Simulation summary

a Si dangling bond (backed by two N and one O) with B in place of the Si near the interface of SiO2 on Si3N4 (0.7 Å into the amorphous Si3N4 from interface 2) was studied in HSE06 (remark: one site in one model; shallow levels aren't counted), where its lowest-formation-energy charge state across the whole amorphous Si3N4 band gap equals 0.00 e.